Neutral Hᵢ in Ba₂SrAg intermetallic (No. 160) (28-atom cell) was studied in vdW-DF-cx, where its average DOS within approximately ±0.4 eV of the Fermi level equals 0.844 states/eV per atom.
ScNiGa4 (P21/m) was studied in DFT-PBEsol, where its average DOS within approximately ±0.4 eV of the Fermi level equals 0.302 states/eV per atom.
Within optB88-vdW, Cu_{Ag} in Ag₂V₃S₆Te (No. 189) (1 in 6) is found to have an average DOS within approximately ±0.4 eV of the Fermi level of 0.477 states/eV per atom.
Y₂RhAl₈ intermetallic (No. 123) was studied in DFT (r2SCAN), where its average DOS within approximately ±0.4 eV of the Fermi level equals 0.271 states/eV per atom.
Within SCAN+rVV10, nickel silver boride (Ni₇AgB₄) (No. 38) (far pair) is found to have an average DOS within approximately ±0.4 eV of the Fermi level of 0.538 states/eV per atom.
Within DFT-PBEsol, titanium vanadium antimonide (TiV₅Sb₂) (No. 115) is found to have an average DOS within approximately ±0.4 eV of the Fermi level of 1.118 states/eV per atom.
Within DFT (r2SCAN), gold indium germanide (Au₅InGe) (No. 123) is found to have an average DOS within approximately ±0.4 eV of the Fermi level of 0.309 states/eV per atom.
Within DFT (r2SCAN), Rh_{Sn} in A15 V₃Sn (12.5% Rh) is found to have an average DOS within approximately ±0.4 eV of the Fermi level of 1.163 states/eV per atom.
Within DFT-PBEsol, LaV₆Sn₆ intermetallic (No. 191) is found to have an average DOS within approximately ±0.4 eV of the Fermi level of 0.686 states/eV per atom.
Ge substituting for As (next to 1 Cs, 3 K and 7 Rb) in CsRb3K2As2 (P3m1) (1 in 8) was studied in DFT-PBEsol, where its average DOS within approximately ±0.4 eV of the Fermi level equals 0.594 states/eV per atom.
Nb2Mo3N5 (P-6m2) was studied in SG4, where its average DOS within approximately ±0.4 eV of the Fermi level equals 0.447 states/eV per atom.
Within HISS, neutral V_{Co} (site 1 of 3) in cobalt nickel silicide (Co₆NiSi₇) (No. 12) (28-atom cell) is found to have an average DOS within approximately ±0.4 eV of the Fermi level of 0.125 states/eV per atom, a spin polarisation of the electronic states near the Fermi level of 15.11 %, a total magnetic moment per cell of 9.066 Bohr magnetons and a maximum site-projected spin moment of 1.243 Bohr magnetons.
Within DFT-PBEsol, Y₂Pt intermetallic (No. 62) is found to have an average DOS within approximately ±0.4 eV of the Fermi level of 0.926 states/eV per atom.
ordered NiSi₀.₁₂₅Ge₀.₈₇₅ (No. 146) was studied in DFT (LDA), where its average DOS within approximately ±0.4 eV of the Fermi level equals 0.469 states/eV per atom.
Lu_{Y} in MgY₂Cu₂ intermetallic (No. 127) (25% Lu) was studied in HISS, where its average DOS within approximately ±0.4 eV of the Fermi level equals 0.694 states/eV per atom.
Within DFT (LDA), neutral Al_{Zn} in Y₃Zn₂Al₇ intermetallic (No. 166) (48-atom cell) (remark: doubtful) is found to have an average DOS within approximately ±0.4 eV of the Fermi level of 0.365 states/eV per atom.
Ta_{Ti} (next to 1 Ti, 12 V and 3 Zr) in ordered Zr₀.₂₅Ti₀.₇₅V₂ (No. 156) (1 in 9) was studied in optPBE-vdW, where its average DOS within approximately ±0.4 eV of the Fermi level equals 1.616 states/eV per atom.
Within rev-vdW-DF2, a neutral Si vacancy (site 5 of 5) in Ge6Si5C3 (Cm) (28-atom cell) is found to have an average DOS within approximately ±0.4 eV of the Fermi level of 0.139 states/eV per atom.
Neutral Nb_{Ta} in TaNbCN (No. 186) (32-atom cell) was studied in optB88-vdW, where its average DOS within approximately ±0.4 eV of the Fermi level equals 0.319 states/eV per atom.
Neutral V_{Ru} (site 2 of 2) in ruthenium (Ru) (No. 166) (36-atom cell) was studied in SOGGA, where its average DOS within approximately ±0.4 eV of the Fermi level equals 0.924 states/eV per atom.
Li_{In} (11-fold site) in Pt₂In₃ intermetallic (No. 164) (1 in 18) was studied in DFT (r2SCAN), where its average DOS within approximately ±0.4 eV of the Fermi level equals 0.242 states/eV per atom.
PtAu (P63/mmc) was studied in DFT-PBEsol, where its average DOS within approximately ±0.4 eV of the Fermi level equals 0.722 states/eV per atom.
I_{S} (next to 3 W) in WMoS₂Te₂ (No. 11) (1 in 8) was studied in HISS, where its average DOS within approximately ±0.4 eV of the Fermi level equals 0.221 states/eV per atom.
Sc₂Al intermetallic (No. 194) was studied in SCAN, where its average DOS within approximately ±0.4 eV of the Fermi level equals 1.041 states/eV per atom.
Li_{Ga} (site 1 of 2) in MgGa₃ intermetallic (No. 139) (6.67% Li) was studied in DFT-PBEsol, where its average DOS within approximately ±0.4 eV of the Fermi level equals 0.358 states/eV per atom.
Co substituting for Cu in SrCu2O3 (Cmmm) (25% Co) was studied in DFT (LDA), where its average DOS within approximately ±0.4 eV of the Fermi level equals 0.608 states/eV per atom, its spin polarisation of the electronic states near the Fermi level equals -52.10 %, its total magnetic moment per cell equals 1.945 Bohr magnetons and its maximum site-projected spin moment equals 1.439 Bohr magnetons.
Sb_{Ti} in α-TiCr₂ (25% Sb) was studied in DFT (LDA), where its average DOS within approximately ±0.4 eV of the Fermi level equals 0.710 states/eV per atom.
platinum cadmium silicide (Pt₅CdSi) (No. 123) was studied in rev-vdW-DF2, where its average DOS within approximately ±0.4 eV of the Fermi level equals 0.647 states/eV per atom.
Cu substituting for Ti in C15 TiCo2 (Fd-3m) (1 in 8) was studied in HISS, where its average DOS within approximately ±0.4 eV of the Fermi level equals 0.743 states/eV per atom.
Neutral V_{Ni} (12-fold site) in nickel phosphide (Ni₁₂P₅) (No. 2) (34-atom cell) was studied in BEEF-vdW, where its average DOS within approximately ±0.4 eV of the Fermi level equals 0.548 states/eV per atom.
Within rVV10, Cl_{Se} (site 2 of 2) in platinum selenide (Pt₃Se₄) (No. 166) (1 in 16) is found to have an average DOS within approximately ±0.4 eV of the Fermi level of 0.363 states/eV per atom.
Neutral V_{Ti} in titanium niobium nitride (Ti₄NbN₄) (No. 87) (36-atom cell) was studied in DFT-PBEsol, where its average DOS within approximately ±0.4 eV of the Fermi level equals 0.447 states/eV per atom.